Simulation summary

When the ZnO(11$\bar{2}$0) (P6$_3$mc)/ScVO$_4$(110) (I4$_1$/amd) interface is calculated with r2SCAN+rVV10 with HSE06 band edges, the valence offset (film less substrate) is 1.38 eV and the conduction offset (film less substrate) is -0.234 eV.

We ran r2SCAN with HSE06 band edges on a film of Ag on AlAs(001) (remark: this method failed a lab check: a barrier's change between two contacts on one III–V crystal; this method failed a lab check: a barrier's change between two nitrides or other such compounds on Si or Ge) and found that its electron barrier is 1.15 eV and its hole barrier is 0.847 eV.

We ran r2SCAN+rVV10 on P-3m1 TiSe2(0001) on P63/mmc Pt2B(0001) and found that its work of separation is 1.42 J/m², its shortest distance across is 2.49 Å and its contact potential is 0.0505 eV.

We ran r2SCAN+rVV10 on P63/mmc BN(0001) on R-3m Sb2Te2Se(0001) and found that its work of separation is 0.295 J/m², its shortest distance across is 3.63 Å and its interface dipole is -0.214 eV.

When the Hf(0001)/YF$_3$(001) interface is calculated with r2SCAN+rVV10 with HSE06 band edges, the electron barrier is 3.11 eV.

When InN(11$\bar{2}$0) (P6$_3$mc) on PbZrO$_3$(001) (Pbam) is calculated with r2SCAN+rVV10, the work of separation is 2.44 J/m², the shortest distance across is 2.16 Å and the interface dipole is 0.699 eV.

When TaBO$_4$(100) (I4$_1$/amd) on HfO$_2$(111) (Fm$\bar{3}$m) is calculated with r2SCAN+rVV10, the work of separation is 1.41 J/m², the shortest distance across is 1.92 Å and the interface dipole is 1.31 eV.

When Fm-3m SrF2(110) on P42/mnm CoF2(100) is calculated with r2SCAN+rVV10 with HSE06 band edges, the valence offset (film less substrate) is -2.18 eV and the conduction offset (film less substrate) is 1.92 eV.

When P63/mmc Mg(10-10) on P63/mmc ScTe(10-10) is calculated with r2SCAN+rVV10, the work of separation is 0.529 J/m², the shortest distance across is 2.87 Å and the contact potential is 0.155 eV.

We ran r2SCAN+rVV10 with HSE06 band edges on a PtSe$_2$(0001) (P$\bar{3}$m1)/Li$_2$Se(111) (Fm$\bar{3}$m) Schottky contact (remark: this method failed a lab check: a barrier's change between two metals on one substrate) and found that its electron barrier is 3.19 eV and its hole barrier is 0.487 eV.

When an amorphous SiO$_2$/HfO$_2$ gate stack with 50% Cs–50% Na oxide dipole layer is calculated with DFT (r2SCAN) (remark: a learned potential made the glass), the added thickness is 2.77 Å and the energy per cation from its crystalline oxide is -1.46 eV.

When the Hg$_{0.4375}$Zn$_{0.4375}$Cd$_{0.125}$Te/Hg$_{0.375}$Cd$_{0.625}$S$_{0.3125}$Te$_{0.6875}$ heterojunction grown on CdTe(110) is calculated with HSE06 + SOC, the electron barrier from the first layer into the second is -0.329 eV, the hole barrier from the first layer into the second is 0.178 eV, the computed first layer's gap is 0.498 eV and the computed second layer's gap is 0.347 eV.

When In$_2$ClF in Pmc2$_1$ is calculated with derived from HSE06 and from an estimate of the branch point (r2SCAN+rVV10), the shifted height of the branch point above the valence-band top is -0.09 eV.

When Cmcm YGe3(010) on Fm-3m CaS(100) is calculated with r2SCAN+rVV10 (remark: this method failed a lab check: work of separation), the work of separation is 1.55 J/m².

We ran r2SCAN with HSE06 band edges on V on Ge(001) and found that its electron barrier is 0.573 eV and its hole barrier is 0.0800 eV.

We ran r2SCAN+rVV10 with HSE06 band edges on the KLuS$_2$(10$\bar{1}$4) (R$\bar{3}$m)/Cu$_2$ZnSiS$_4$(010) (Pmn2$_1$) interface and found that its valence offset (film less substrate) is 0.0295 eV and its conduction offset (film less substrate) is 0.612 eV.

We ran r2SCAN+rVV10 on the Pt(001)/CaO(001) interface (remark: this method failed a lab check: a work of adhesion's change between two substrates) and found that its work of separation is 1.24 J/m², its work of adhesion (at most twice the metal's surface energy) is 1.24 J/m² and its contact angle is 120 degrees.

We ran r2SCAN+rVV10 on bilayer MoS2 and found that its normal stiffness is 74.6 GPa/nm, its shear stiffness is 24.4 GPa/nm and its gap between the layers' outermost nuclei is 3.12 Å.

When the CdF$_2$(110) (Fm$\bar{3}$m)/AlInN$_2$(100) (Pmc2$_1$) [wurtzite (11-20)] interface is calculated with r2SCAN+rVV10 with HSE06 band edges, the valence offset (film less substrate) is -3.71 eV and the conduction offset (film less substrate) is -0.998 eV.

When the 2D heterostructure PtSTe/PtTe$_2$ is calculated with HSE06 with r2SCAN's spin-orbit shift, the computed lower sheet's gap is 0.646 eV and the computed upper sheet's gap is 1.23 eV.

We ran r2SCAN+rVV10 with HSE06 band edges on the GaN(10$\bar{1}$0) (P6$_3$mc)/InTaO$_4$(010) (P2/c) interface and found that its valence offset (film less substrate) is 2.08 eV and its conduction offset (film less substrate) is -0.0805 eV.

When W$_2$O$_5$ (tungsten pentoxide) in C2/c is calculated with DFT (r2SCAN), the net magnetic moment is 0.0 μB per atom.

When Pd$_7$Se$_4$(110) (P2$_1$2$_1$2) on Cu$_2$ZnGeSe$_4$(101) (I$\bar{4}$2m) is calculated with r2SCAN+rVV10, the shortest distance across is 2.38 Å and the interface dipole is -0.0757 eV.

When β-Al0.5Ga1.5O3/β-Al1.5In0.25Ga0.25O3 on β-Al1.5Ga0.5O3(−201) is calculated with a dielectric-dependent hybrid + SOC, the electron barrier from the first layer into the second is 0.609 eV, the computed first layer's gap is 5.75 eV and the computed second layer's gap is 6.41 eV.

When Fm-3m ScSb(100) on Fm-3m MgO(100) is calculated with r2SCAN+rVV10 with HSE06 band edges (remark: this method failed a lab check: a barrier's change between two metals on one substrate), the electron barrier is 2.60 eV and the hole barrier is 4.09 eV.

When an In(101) (I4/mmm)/LaOF(001) (P4/nmm) Schottky contact is calculated with r2SCAN+rVV10 with HSE06 band edges (remark: this method failed a lab check: a barrier's change between two metals on one substrate), the electron barrier is 2.76 eV and the hole barrier is 3.63 eV.

When Cd$_9$PbTl$_6$Te$_6$F$_{14}$ in I$\bar{4}$m2 is calculated with r2SCAN+rVV10, the formation energy is -1.6 eV per atom.

When Fm-3m PbS(100) on Pnma MoO3(100) is calculated with r2SCAN+rVV10, the work of separation is 0.364 J/m², the shortest distance across is 2.74 Å and the interface dipole is -2.03 eV.

We ran HSE06 + SOC on the In$_{0.3125}$Al$_{0.6875}$As$_{0.5}$Sb$_{0.5}$/InP heterojunction grown on InP(001) and found that its electron barrier from the first layer into the second is -0.719 eV, its hole barrier from the first layer into the second is 0.710 eV, its computed first layer's gap is 1.39 eV and its computed second layer's gap is 1.38 eV.

We ran r2SCAN+rVV10 with HSE06 band edges on a Zr$_3$Al$_3$C$_5$(0001) (P6$_3$/mmc)/InGaO$_3$(0001) (P6$_3$/mmc) Schottky contact (remark: this method failed a lab check: a barrier's change between two metals on one substrate) and found that its electron barrier is 2.08 eV and its hole barrier is 1.22 eV.

We ran r2SCAN+rVV10 with HSE06 band edges on a Ru(10$\bar{1}$1) (P6$_3$/mmc)/ZrSiO$_4$(110) (I4$_1$/amd) Schottky contact (remark: this method failed a lab check: a barrier's change between two metals on one substrate) and found that its electron barrier is 2.12 eV and its hole barrier is 4.37 eV.

When RuO$_2$(100) (P4$_2$/mnm) on ZnSb$_2$O$_6$(100) (P4$_2$/mnm), lattice match 3 is calculated with r2SCAN+rVV10 (remark: this method failed a lab check: work of separation), the work of separation is 0.856 J/m².